Compound  System  Theory  q_ads (Bader) [e]  Adsorption-induced work function change [eV]  Highest harmonic vibrational frequency of the adsorbate [1/cm]
BH2 on Ru(0001) with 1.3 hfac nm⁻² preadsorbed  1.59 nm² cell, hfac: hexafluoroacetylacetonate  rev-vdW-DF2  -0.15  -0.04  1888